| Compound | Symmetry | Method | Result |
|---|---|---|---|
| orthorhombic PtZn$_{2}$Al | No. 59 | r2SCAN meta-GGA | Im ε$_{inter}$ at ħω = 0.5 eV 62; Im ε$_{inter}$ at ħω = 0.75 eV 41; Im ε$_{inter}$ at ħω = 1 eV 24; Im ε$_{inter}$ at ħω = 1.25 eV 18; Im ε$_{inter}$ at ħω = 1.5 eV 15; Im ε$_{inter}$ at ħω = 2 eV 16 |
| orthorhombic NaMnIn$_{2}$Cl$_{5}$ | No. 36 | r2SCAN+U+rVV10 shifted to the HSE06 gap | lowest photon energy with direct absorption coefficient α$_{dir}$ ≥ 1 μm⁻¹ 3.20 eV; calculated optical absorption onset relative to E$_{g}$ 0.02 eV; lowest photon energy with direct absorption coefficient α$_{dir}$ ≥ 10 μm⁻¹ 3.93 eV; direct absorption coefficient at 589 nm 0.00 per μm; ideal solar conversion efficiency of a 0.5 micron thick PV cell without phonon-assisted absorption 2.8 % |
| rhombohedral Mn$_{3}$Cr$_{3}$Te$_{8}$ | No. 166 | r2SCAN+rVV10 | magnetic polarization J 0.70 T; spin polarization at E$_{F}$ 100 % |
| LuRhF6 | Fm-3m | r2SCAN shifted to the HSE06 gap | lowest photon energy with direct absorption coefficient α$_{dir}$ ≥ 10 μm⁻¹ 6.67 eV; direct absorption coefficient at 589 nm 0.00 per μm; ideal solar conversion efficiency of a 0.5 micron thick PV cell without phonon-assisted absorption 0.0 % |